Computed values

Q: What does PBEsol give for ReZn₆ (space group Fm3̄m, #225)?
A: The λ × mean-squared phonon energy is 57 meV² and the Allen–Dynes logarithmic average frequency is 15.4 meV.

Task: estimate the PBEsol result for Sc2OsIr (space group Fm-3m).
Answer: λ × mean-squared phonon energy 97 meV² and Allen–Dynes logarithmic average frequency 18.8 meV

Q: What does PBEsol give for B2 YAg?
A: The λ × mean-squared phonon energy is 44 meV² and the Allen–Dynes logarithmic average frequency is 9.1 meV.

Task: estimate the PBEsol result for LiSrCu2P2 (space group P-3m1).
Answer: λ × mean-squared phonon energy 152 meV² and Allen–Dynes logarithmic average frequency 19.4 meV

Task: estimate the PBEsol result for rock-salt ThP.
Answer: λ × mean-squared phonon energy 147 meV² and Allen–Dynes logarithmic average frequency 16.1 meV

Task: estimate the PBEsol result for KIr2As2 (space group I4/mmm).
Answer: λ × mean-squared phonon energy 80 meV² and Allen–Dynes logarithmic average frequency 12.5 meV

Task: estimate the PBEsol result for ordered BaGa₁.₅Al₀.₅ (space group Cm, #8).
Answer: λ × mean-squared phonon energy 48 meV² and Allen–Dynes logarithmic average frequency 12.9 meV

Task: estimate the PBEsol result for MgAgBi (space group F-43m).
Answer: λ × mean-squared phonon energy 32 meV² and Allen–Dynes logarithmic average frequency 7.3 meV

Q: What does PBEsol give for TlCu₂Se₂ (space group I4/mmm, #139)?
A: The λ × mean-squared phonon energy is 52 meV² and the Allen–Dynes logarithmic average frequency is 9.3 meV.

Q: What does PBEsol give for TaBeB (space group P6̄m2, #187)?
A: The λ × mean-squared phonon energy is 150 meV² and the Allen–Dynes logarithmic average frequency is 30.8 meV.

Task: estimate the PBEsol result for CaMg₂Au (space group Cmcm, #63).
Answer: λ × mean-squared phonon energy 80 meV² and Allen–Dynes logarithmic average frequency 13.7 meV

Q: What does PBEsol give for BiThTe (space group P4/nmm, #129)?
A: The λ × mean-squared phonon energy is 27 meV² and the Allen–Dynes logarithmic average frequency is 9.2 meV.

Q: What does PBEsol give for HfZnAl (space group Imma, #74)?
A: The λ × mean-squared phonon energy is 119 meV² and the Allen–Dynes logarithmic average frequency is 16.1 meV.